Calculated properties

Within r2SCAN, O interstitial near the amorphous La$_2$O$_3$/amorphous SiO$_2$ interface (in a-La$_2$O$_3$, 4.4 Å from interface 1, bonded to 2 La + 1 Si for q = +2 and 2 La + 1 Si for q = -2) (remark: one site in one model; a metastable level in HSE06; includes a wider rearrangement of the stack; the defect moves or rebonds away from this site; its depth differs with its charge; the same calculation in HSE06 missed its lab check) is found to have a thermodynamic transition level ε(-1/-2) relative to the valence band maximum of amorphous La$_2$O$_3$ of 0.39 eV.